Computed values

DFT-r2SCAN gives a (0001)-oriented surface of KW₁₉N₃₀ (P6̄2m) a surface energy of 0.41 J/m². r2SCAN+U, at the excited state's structure gives La₂Si₃O₉ (P6₃/m) a depth of Ce³⁺'s 5d level below the conduction band of 0.83 eV. DFT-r2SCAN predicts that Fe3Cd2B (P4132) has a volume of 13.3 Å³ per atom. DFT-r2SCAN predicts that KCuIr2S4 (P-3m1) has an energy of formation of -0.62 eV per atom. r2SCAN+U predicts that InVI3 (Cmcm) has an electron mass in the lightest direction of 3.39 mₑ, an electron mass in the heaviest direction of 10.18 mₑ, an electrons' distance to the next band at their edge of 0.00 eV, an electrons' least distance to the next band, among the states near their edge of 0.00 eV, a distance from the electrons' edge to the other spin's of 0.00 eV and a hole mass in the lightest direction of 2.43 mₑ. r2SCAN+rVV10 predicts that BaSrCdTe3 (Pnma) has a calculated band gap of 1.96 eV. DFT-r2SCAN predicts that a (010)-oriented surface of TiNiB₃ (Cmcm) has a work function of 5.01 eV. r2SCAN+D4 predicts that LaBiOS₂ (C2/m) has a density of 6.21 g/cm³ and an energy above competing phases of 16 meV/atom. DFT-r2SCAN gives a (001)-oriented surface of Ta₄WGe₃ (I4/mcm) a work function of 4.18 eV. DFT-PBEsol gives HfCu₆Ga₄Al₂ (Immm) a calculated band gap of 0.00 eV. r2SCANh gives PoO₂ (Fm3̄m) a net moment of 0.00 μB per atom. DFT-r2SCAN predicts that NaSrGaO₃ (Pna2₁) has a bulk modulus of 69 GPa. DFT-r2SCAN gives Th₂NS (R3̄m) an energy of formation of -1.87 eV per atom. r2SCAN+rVV10 gives Cs₃AgTe (Pnma) a volume of 50.7 Å³ per atom. DFT-r2SCAN gives a (100)-oriented surface of Sr₄Ti₄Ge₅O₂₂ (P2₁/c) a surface energy of 1.12 J/m². r2SCAN+rVV10 predicts that Cs₈PdI₆ (I4/mmm) has an energy of formation of -1.39 eV per atom. optB86b-vdW gives 1T-NbTe₂ a net moment of 0.00 μB per atom. DFT-r2SCAN predicts that GeAs₂ (Pbam) has a volume of 25.4 Å³ per atom. DFT-r2SCAN gives ZrNbSi (I4/mmm) a bulk modulus of 156 GPa. vdW-DF-cx gives Rb₅AgRh₄I₁₈ (P3m1) a density of 5.06 g/cm³ and an energy above competing phases of 77 meV/atom. r2SCAN+rVV10 predicts that In₃AsSe₃ (Pmn2₁) has a net moment of 0.00 μB per atom. the study of a defect (r2SCAN, against HSE06's band edges) gives an interstitial fluorine atom in BeSiN₂ (Pna2₁) a defect's formation energy in mid-gap, under the growth that favours it of 6.43 eV and a mid-gap cost of interstitial F from its element of 2.13 eV. DFT-r2SCAN predicts that Y₇InN₇ (P4/mmm) has a net moment of 0.00 μB per atom. a learned potential, on slabs that it relaxed and DFT didn't gives Li₁₂CH₁₆ (I4̄3m) (face: (1 0 0)) a mean surface energy of the equilibrium shape, from slabs that a learned potential relaxed and DFT didn't of 0.17 J/m², a share of the equilibrium shape on its main form of face, from slabs that a learned potential relaxed and DFT didn't of 100 %, a flatness of the equilibrium shape, from slabs that a learned potential relaxed and DFT didn't of 1, an elongation of the equilibrium shape, from slabs that a learned potential relaxed and DFT didn't of 1, a sphericity of the equilibrium shape, from slabs that a learned potential relaxed and DFT didn't of 0.81 and a share of the equilibrium shape on {100}, from slabs that a learned potential relaxed and DFT didn't of 100 %. r2SCAN+rVV10 gives a (102̄)-oriented surface of Sb₄Se₃S₃ (P2₁/m) a surface energy of 0.29 J/m². DFT-r2SCAN gives Co2Pt5Cu (I4/mmm) a density of 17.26 g/cm³, an energy above competing phases of 20 meV/atom, a cohesive energy of 5.36 eV/atom and a states at Fermi level of 0.87 per eV per atom. DFT-r2SCAN predicts that VAl (P4/mmm) has a net moment of 0.00 μB per atom. r2SCAN+rVV10 predicts that ZrTi₄MoO₁₃ (C2/m) has a density of 4.29 g/cm³ and a cohesive energy of 6.74 eV/atom. DFT-r2SCAN gives MoGaGe (P6122) an energy of formation of -0.13 eV per atom. r2SCAN+rVV10 predicts that ZrTi₃N₄ (Pm3̄m) has a shear modulus of 187 GPa and a Young's modulus of 461 GPa. DFT-r2SCAN gives HgZn34PtTe36 (Pmm2) a density of 5.80 g/cm³, an energy above competing phases of 24 meV/atom, a cohesive energy of 2.45 eV/atom and a states at Fermi level of 0.06 per eV per atom. DFT-r2SCAN predicts that Tl₃Sb₃O₁₁ (R3̄) (remark: the magnetic order is undecided) has a largest atomic moment of 0.31 μB and a magnetisation of 0.00 T.